DFT results

[r²SCAN+D3(BJ)] Sn2Ge3 (tin germanide) in Cm, No. 8: DOS near EF (about ±0.4 eV) = 0.058 states/eV per atom
[DFT (r2SCAN)] Ba3N (barium nitride) in P-31m, No. 162, neutral barium vacancy defect, 24-site supercell: average outward movement of the atoms coordinating the defect site = 0.353 Å, maximum host-atom displacement = 0.360 Å
[DFT (r2SCAN)] galena (PbS), (001) surface plane, 15.0 Å slab: calculated VBM–CBM gap = 1.12 eV [measured: bulk PbS (Fm-3m): band gap 0.4 eV (bulk)]
[DFT-LDA] 3R-MoS2 in R3m, No. 160, sheet, thickness of 2 layers (remark: doubtful): electron affinity (EA) = 4.45 eV [measured: MoS2 (P63/mmc): electron affinity 4 eV]
[DFT (PBEsol)] AgGaTe2 in I-42d, Sn substituting for Ga, 1 in 8 (remark: doubtful): total spin moment ms of the cell = 0.497 μB, largest single-site spin moment (m_max) = 0.065 μB
[MACE-MPA-0 (machine-learned potential)] InGaAl2O6 (indium gallium aluminum oxide) in Cm, No. 8: heat of formation = -2.38 eV per atom
[PET-OMat-S (machine-learned potential)] SnS (tin sulfide) in Pnma, No. 62, (010) surface plane, 8.0 Å slab: surface energy σ = 0.29 J m⁻²
[DFT (PBEsol)] CsGaS2-mC16 in C2/c, (001) surface, 8.3 Å film: electron affinity (EA) = 2.25 eV